La2SrO4 [Pnma, no. 62] by HSE06 => formation energy per atom -3.3 eV/atom
Si2Se [Cmcm] by r2SCAN => calculated density 3.17 g/cm³, E_hull (compound itself excluded from the hull) 58 meV atom⁻¹, energy of cohesion 4.16 eV/atom